Simulation summary

| compound | space group | theory | volume [Å³ per atom] |
|---|---|---|---|
| chalcopyrite GaAlAs2 | - | r²SCAN+rVV10 | 22.6 |
| BaCoSiO4 | P63 | r²SCAN+U+rVV10 | 14.7 |